Computed values

With HSE03, we obtain for a (010)-oriented slab of Sn₆Mg₅Ca (about 14 Å thick ({110} on the underlying tetragonal axes), with Li for the outermost Mg) (remark: doubtful) an electron work function of 3.7 eV.
With DFT-LDA, we obtain for IrRuMo₄WTa (Pmm2) a formation energy from the elements of -0.1 eV per atom.
Calculations on PtCo₂Ni₃ (Pm) with PET-OMat-S (machine-learned potential) yield a formation energy from the elements of 0.0 eV per atom.
Calculations on a neutral vacant Sc site (Va(Sc)) in BiSc₆O₁₂ (R3̄) (38-atom cell) with r²SCAN (remark: doubtful: the cells may differ in a second way, such as a distortion that only some of them made, so their differences needn't come from the stated change) yield a density of states within about 0.4 eV of the Fermi energy of 0.321 states/eV per atom.
With HSEsol, we obtain for a (010) slab of LaPTe (Pnma) (6.0 Å film) (remark: doubtful: it includes the strain energy of another functional's geometry) a γ_surf of 1.1 J m-2.
With GGA-PBEsol, we obtain for a neutral Sn-on-Ag antisite (site 1 of 2) in Ag2SnSb (P21/m) (32-atom cell, from the pure elements) a ΔEf of 0.3 eV.
With vdW-DF2, we obtain for TiHf₂S₄Se₂ (P3̄m1) a Voigt–Reuss–Hill shear modulus of 19.21 GPa, a Young's modulus E in the Hill approximation of 48.06 GPa, a single-crystal elastic constant C11 of 114.6 GPa, a single-crystal elastic constant C12 of 25.48 GPa and a single-crystal elastic constant C13 of 9.36 GPa.
With SevenNet-0 (machine-learned potential), we obtain for Li2NbVSe4 (P-6m2) a single-crystal elastic constant C44 of 19.89 GPa, a Poisson's ratio (Voigt–Reuss–Hill average) of 0.288, a longitudinal acoustic velocity (polycrystalline average) of 3.911 km/s, a polycrystalline transverse sound velocity of 2.135 km/s and a Debye temperature from elastic constants of 270.3 K.
Calculations on a neutral Mg vacancy in MgZr2N (R3m) (28-atom cell) with r²SCAN yield an average nearest-neighbor outward relaxation at the defect site of 0.011 angstrom and a largest host-atom relaxation distance of 0.076 angstrom.
With MACE-MPA-0+D3(BJ) (machine-learned potential), we obtain for SrBa₃PBr₅ (Imm2) a Voigt–Reuss–Hill shear modulus of 12.40 GPa, a Young's modulus E in the Hill approximation of 31.99 GPa, a maximum zone-centre phonon frequency ω_max of the modelled cell of 208.4 1/cm, a Poisson's ratio (Voigt–Reuss–Hill average) of 0.290, a longitudinal acoustic velocity (polycrystalline average) of 3.156 km/s and a polycrystalline transverse sound velocity of 1.717 km/s.
Calculations on a neutral vacant Sn site (Va(Sn)) in Sn₂ZrO₆ (P3̄1m) (27-atom cell) with r2SCAN+D3(BJ) yield a M_tot per cell of 4 μB and a largest atomic spin magnetic moment of 0.487 μB.
With r2SCAN+rVV10, we obtain for Cu substituting for Mg in MgLa2SiO6 (R-3) (1 in 7) (remark: doubtful: the run may have ended in a false, metastable or unconverged electronic or spin state) an energy of substitution of 5.6 eV.
Calculations on Ag₄Au₄Pt (I4/mmm) with HSE yield a density of states within about 0.2 eV of the Fermi energy of 0.222 states/eV per atom.
With GGA-PBEsol, we obtain for neutral antisite Zn on the Be sublattice (Zn(Be)) in ZnBeSe₂ (Pmc2₁) (32-atom cell, from the pure elements) a ΔEf of 0.3 eV.
With HSE, we obtain for a (100) slab of ZnCoRhTa (I4̄m2) (4.0 Å film) (remark: doubtful: it includes the strain energy of another functional's geometry) a γ_surf of 2.3 J m-2.
Calculations on a (110)-oriented slab of AlPd (about 10 Å thick, with Zn for the outermost Al) with HSE yield a calculated energy band gap of 0.0 eV.
Calculations on Zr substituting for Te (next to 3 As) in Ge2As2Te5 (P-3m1) (1 in 20) with r2SCAN+rVV10 yield a unit-cell edge length a of 4.098 angstrom, a c-axis length of 16.87 angstrom, a doped-site bond distance d_avg, averaged over the 3 nearest neighbours of 2.888 angstrom and a relative change in volume per atom of -0.566 %.
With HSE, we obtain for a neutral vacant Al site (Va(Al)) (site 1 of 2) in Al₄Y₅La (P4/mmm) (40-atom cell) a density of states within about 0.4 eV of the Fermi energy of 0.554 states/eV per atom.
Calculations on a (0001) slab of heazlewoodite-type Ni₃Se₂ (9.5 Å film) with v2-sregTM yield an electron work function of 5.3 eV.
Calculations on ordered Hf₁.₅Zr₀.₅C (R3̄m) with BEEF-vdW yield a density of states within about 0.4 eV of the Fermi energy of 0.550 states/eV per atom.
In the lab, Mg3V2O8 (Cmce) shows an optical gap of 3.85 eV (fundamental absorption boundary, optical absorption). With MN15-L, we obtain for Mg3V2O8 (Cmce) a calculated width of the largest electronic gap close to EF of 4.413 eV and a calculated E_gap (HOMO-LUMO) of 4.413 eV.
With r²SCAN, we obtain for neutral antisite Cl on the N sublattice (Cl(N)) in NiRbC₂N₂Cl (I4/mmm) (28-atom cell, from the pure elements) a ΔEf of 5.4 eV.
Calculations on a (101̄1)-oriented slab of AlP₃ (about 10 Å thick) with HISS (remark: doubtful: this k-mesh is coarse for a metal) yield an IP of 5.1 eV.
Calculations on Se substituting for Cl (Se(Cl)) in ZrRb₂ClBr₅ (I4mm) (1 in 4) with r2SCAN-L yield a M_tot per cell of 1 μB and a largest atomic spin magnetic moment of 0.460 μB.